Simulation summary

elemental silicon, Cr interstitial next to a substitutional B atom, charge +1, spin 2, about Cs symmetry, nucleus: Si with 4 Si at 2.36 to 2.42 Å and 1 Cr at 2.82 Å, 2.82 Å from the atom with the most spin, mean of 2 alike by DFT-HSE06 → net spin on the atom (in its Voronoi cell) 0.037 electrons, net s spin on the atom (in its PAW sphere) 0.001 electrons, net p spin on the atom (in its PAW sphere) 0.007 electrons, net d spin on the atom (in its PAW sphere) 0.002 electrons
4H-SiC (P63mc), Cr on Si's site, 4H polytype, charge -2, spin 2, on the quasi-cubic site of Si, about C3v symmetry, nucleus: Si with 4 C at 1.83 to 1.91 Å, 3.07 Å from the atom with the most spin, mean of 3 alike by PBEsol on HSE06 geometries → net spin on the atom (in its Voronoi cell) 0.011 electrons
monoclinic HfO2 (P21/c), C on O's site next to C on O's site, charge -1, spin 1/2, on the O site with 4 Hf at a mean 2.20 Å and the O site with 3 Hf at a mean 2.08 Å, about C1 symmetry, nucleus: Hf with 6 O at 2.10 to 2.20 Å and 1 C at 2.35 Å, 2.93 Å from the atom with the most spin by DD-PBE0 on HSE06 geometries → net spin on the atom (in its Voronoi cell) 0.060 electrons
beta-trisilicon tetranitride, C interstitial, charge 0, spin 1, about Cs symmetry, nucleus: Si with 3 N at 1.72 to 1.73 Å and 1 C at 1.86 Å, 2.55 Å from the atom with the most spin, mean of 2 alike by PBEsol on HSE06 geometries → net spin on the atom (in its Voronoi cell) 0.062 electrons